First-principles data

| compound | system | method | remark | result |
|---|---|---|---|---|
| Rh(hfac)(CO)2 adsorbed on Rh(111) precovered with 23.5 B per nm² | 1.57 nm² cell, hfac: hexafluoroacetylacetonate | r2SCAN+rVV10//rev-vdW-DF2 | the same calculation in rev-vdW-DF2 missed its lab check on clean surfaces; the surface itself rearranges; the layer has a lower arrangement that the search missed; the search may have missed a lower arrangement of the layer; the slab's lower magnetic state isn't used | adsorption energy (negative if bound) -3.72 eV; change in adsorption energy from the clean surface (positive if weaker) 0.54 eV |
| WCl5 adsorption complex on clean Ti(0001) | associative (non-dissociative) adsorption at 0.84 nm⁻² | rev-vdW-DF2 | the same calculation in r2SCAN+rVV10 missed its lab check; the program warned about an electronic state; at best metastable, as a reacted form is lower in r2SCAN+rVV10 | adsorption energy (negative if bound) -8.11 eV |
| CF2 adsorbed on H-terminated Ge(111), with one H on each top Ge atom | associative (non-dissociative) adsorption at 0.80 nm⁻² | HSE06-D3//r2SCAN+rVV10 | not checked against measurements; at best metastable, as a reacted form is lower in r2SCAN+rVV10 | adsorption energy (negative if bound) -0.08 eV |
| AlH(CH3)2 on the Al/Ni-terminated (110) surface of NiAl at an initial CH2CHCH2 coverage of 3.2 nm⁻² | in-plane cell area 0.94 nm² | r2SCAN+rVV10//rev-vdW-DF2 | the same calculation in rev-vdW-DF2 missed its lab check on clean surfaces | adsorption energy (negative if bound) -2.08 eV; change in adsorption energy from the clean surface (positive if weaker) 0.00 eV |
| adsorbed BCl3 on Si(111):OH with every surface Si site bearing one OH | associative (non-dissociative) adsorption at 0.87 nm⁻² | rev-vdW-DF2//r2SCAN+rVV10 | not checked against measurements; an idealized termination; a bond of the surface opens | adsorption energy (negative if bound) -1.01 eV |
| CH3CH(CH3)NCCH2 on a NiSi(010) surface terminated by both Ni and Si atoms (indexed with b < a < c) | - | RPBE//rev-vdW-DF2 | the same calculation in rev-vdW-DF2 missed its lab check | adsorption energy (negative if bound) -1.47 eV; formation energy (against CH4(g), NH3(g) and H2(g)) 5.31 eV |
| dicobalt hexacarbonyl tert-butylacetylene adsorbed on fluorinated rutile SnO2(110), with 4.7 terminal F and 4.7 bridging F per nm² | associative (non-dissociative) adsorption at 0.78 nm⁻² | rev-vdW-DF2//r2SCAN+rVV10 | not checked against measurements; its spin isn't that in which it was relaxed; the gap nearly closes, so it's sensitive to the cell and method; depends on the slab's thickness | adsorption energy (negative if bound) -1.27 eV |
| cyclo[CH2CH2CH2CH2CH2] adsorbed on Al/Ru-terminated RuAl(110) | - | RPBE//rev-vdW-DF2 | the same calculation in rev-vdW-DF2 missed its lab check | adsorption energy (negative if bound) 0.17 eV; formation energy (against CH4(g) and H2(g)) 4.28 eV |
| cyclic fragment cyclo[CH(SiH3)CHCHCHCH] adsorbed at the Mo/Si-terminated (110) facet of tetragonal MoSi2 | - | RPBE//rev-vdW-DF2 | the same calculation in rev-vdW-DF2 missed its lab check; some starts fell apart, so it may be short-lived | adsorption energy (negative if bound) -0.74 eV; formation energy (against SiH4(g), CH4(g) and H2(g)) 5.94 eV |
| CH3C(CH2)CH3 on Al/Cu-terminated θ-CuAl2(101) | - | optB88-vdW//rev-vdW-DF2 | the same calculation in rev-vdW-DF2 missed its lab check | adsorption energy (negative if bound) -0.52 eV; formation energy (against CH4(g) and H2(g)) 2.75 eV |
| H2O2 on Pt(111) | - | RPBE//rev-vdW-DF2 | the same calculation in rev-vdW-DF2 missed its lab check; some starts fell apart, so it may be short-lived | adsorption energy (negative if bound) 0.05 eV; formation energy (against H2O(g) and H2(g)) 3.54 eV |
| N2 adsorbed on the Ru(0001) surface precovered with 5.9 × 10^14 Cl atoms/cm² | in-plane cell area 1.02 nm² | optB88-vdW//rev-vdW-DF2 | the same calculation in rev-vdW-DF2 missed its lab check on clean surfaces | adsorption energy (negative if bound) -0.82 eV; change in adsorption energy from the clean surface (positive if weaker) -0.09 eV |
| aniline adsorbed on hydroxylated monoclinic ZrO2(001), with 7.5 bridging OH per nm² | coverage 0.93 per nm², intact | RPBE-D3//r2SCAN+rVV10 | not checked against measurements | adsorption energy (negative if bound) -1.04 eV |
| BH3/Mo(321) with 1.8 acac nm⁻² preadsorbed | 1.67 nm² cell, acac: acetylacetonate | optB88-vdW//rev-vdW-DF2 | the same calculation in rev-vdW-DF2 missed its lab check on clean surfaces; the layer has a lower arrangement that the search missed | adsorption energy (negative if bound) -2.78 eV |
| (CH3)3CNH2(ads) on Ir(111) with an initial EtCp coverage of 1.9 per nm² | in-plane cell area 1.61 nm² | optB88-vdW//rev-vdW-DF2 | the same calculation in rev-vdW-DF2 missed its lab check on clean surfaces | adsorption energy (negative if bound) -1.47 eV |
| SiCl4 adsorbed on Si-terminated PtSi(011) (axes b < a < c) precovered with 3.8 CH2CHCH2 per nm² | 1.58 nm² cell | rev-vdW-DF2 | this method missed its lab check on clean surfaces | adsorption energy (negative if bound) -0.49 eV; change in adsorption energy from the clean surface (positive if weaker) -0.10 eV |
| O2 adsorbed on bare tetragonal SrTiO3(001) with SrO termination | associative (non-dissociative) adsorption at 0.83 nm⁻² | r2SCAN+rVV10 | not checked against measurements; the real surface's reconstruction is left out | adsorption energy (negative if bound) -0.22 eV |
| SiH(NMe2)3 adsorbed on a free monolayer of WS2 | associative (non-dissociative) adsorption at 0.72 nm⁻² | ωB97M-V//r2SCAN+rVV10 | not checked against measurements | adsorption energy (negative if bound) -0.73 eV |
| NF3 adsorbed on fluorinated bixbyite In2O3(111) with 3.4 bridging F per nm² | associative (non-dissociative) adsorption at 0.56 nm⁻² | RPBE-D3//r2SCAN+rVV10 | not checked against measurements; at best metastable, as a reacted form is lower in r2SCAN+rVV10 | adsorption energy (negative if bound) -0.17 eV |
| Rh(CH2CHCH2)(CO)2 adsorbed on Si-terminated MnP-type RhSi(011) (axes b < a < c) precovered with 7.6 CH3 per nm² | in-plane cell area 1.58 nm² | RPBE//rev-vdW-DF2 | the same calculation in rev-vdW-DF2 missed its lab check on clean surfaces; the layer rearranges into a higher form than its reference, and a lower one may exist; the search may have missed a lower arrangement of the layer | adsorption energy (negative if bound) 2.60 eV; change in adsorption energy from the clean surface (positive if weaker) 3.63 eV |
| Al(C2H5)3 on Al/Ir-terminated IrAl(110) in the presence of preadsorbed fluorine (9.8 × 10¹⁴ atoms/cm²) | in-plane cell area 1.02 nm² | RPBE//rev-vdW-DF2 | the same calculation in rev-vdW-DF2 missed its lab check on clean surfaces; the surface itself rearranges; an adsorbed state may be short-lived; it may split as it lands; the layer has a lower arrangement that the search missed; the search may have missed a lower arrangement of the layer; may include a further rebuilding of the surface | adsorption energy (negative if bound) -0.15 eV |
| Al(N(CH3)2)2Cl adsorbed on Al/Cu-terminated η2-CuAl(001) (axes b < c < a) | - | rev-vdW-DF2 | this method missed its lab check | adsorption energy (negative if bound) -3.23 eV; formation energy (against Al(s), CH4(g), NH3(g), HCl(g) and H2(g)) -1.05 eV |
| SiMe3(NMe2) adsorbed on AlN(0001), with three F for every four top Al atoms | associative (non-dissociative) adsorption at 1.00 nm⁻² | HSE06-D3//r2SCAN+rVV10 | not checked against measurements; the slab has an unscreened polarization field; a bond of the surface opens | adsorption energy (negative if bound) -2.51 eV |
| AlMe2(OiPr) adsorbed on GaN(0001), with NH2 on three in four of the top Ga atoms and NH3 on the rest | associative (non-dissociative) adsorption at 0.95 nm⁻² | RPBE-D3//r2SCAN+rVV10 | not checked against measurements; the slab has an unscreened polarization field; counts from the monomer, though the vapour can be largely dimers | adsorption energy (negative if bound) -1.28 eV |
| WF6 on the bare InAs(110) surface | associative (non-dissociative) adsorption at 0.64 nm⁻² | r2SCAN+rVV10 | this method missed its lab check | adsorption energy (negative if bound) -0.66 eV |
| CO on the clean diamond(100)-(2×1) surface with symmetric dimers | associative (non-dissociative) adsorption at 0.99 nm⁻² | ωB97M-V//r2SCAN+rVV10 | the same calculation in r2SCAN+rVV10 missed its lab check | adsorption energy (negative if bound) -1.13 eV |
| BCl3 adsorbed on bare 4H-SiC(11-20) | coverage 0.93 per nm², intact | ωB97M-V//r2SCAN+rVV10 | the same calculation in r2SCAN+rVV10 missed its lab check; at best metastable, as a reacted form is lower in r2SCAN+rVV10 | adsorption energy (negative if bound) -3.31 eV |
| HCOOH adsorbed at the bare (0001) face of β-Si3N4 | associative (non-dissociative) adsorption at 0.67 nm⁻² | HSE06-D3//r2SCAN+rVV10 | not checked against measurements; the surface is metastable, as it has a lower form; at best metastable, as a reacted form is lower in r2SCAN+rVV10 | adsorption energy (negative if bound) -2.84 eV |
| Cl* on I-precovered, Si-terminated tetragonal WSi2(112) (4.8 I/nm²) | in-plane cell area 1.24 nm² | optB88-vdW//rev-vdW-DF2 | the same calculation in rev-vdW-DF2 missed its lab check on clean surfaces; the surface itself rearranges; the layer rearranges into a higher form than its reference, and a lower one may exist | adsorption energy (negative if bound) -2.79 eV; change in adsorption energy from the clean surface (positive if weaker) 1.01 eV |
| Si2H6 adsorbed on Si-terminated NiSi2(111) precovered with 9.5 Cl per nm² | 1.15 nm² cell | RPBE//rev-vdW-DF2 | the same calculation in rev-vdW-DF2 missed its lab check on clean surfaces; the surface itself rearranges | adsorption energy (negative if bound) 0.14 eV; change in adsorption energy from the clean surface (positive if weaker) -0.06 eV |
| iPrOH adsorbed on fluorinated monoclinic HfO2(001), with 7.6 bridging F per nm² | associative (non-dissociative) adsorption at 0.95 nm⁻² | rev-vdW-DF2//r2SCAN+rVV10 | not checked against measurements; one of several forms of this termination; the surface is metastable, as it has a lower form | adsorption energy (negative if bound) -1.45 eV |
| HfCp(NMe2)3 adsorbed on fluorinated bixbyite Y2O3(111), with 3.1 bridging F per nm² | associative (non-dissociative) adsorption at 0.52 nm⁻² | ωB97M-V//r2SCAN+rVV10 | not checked against measurements | adsorption energy (negative if bound) -2.05 eV |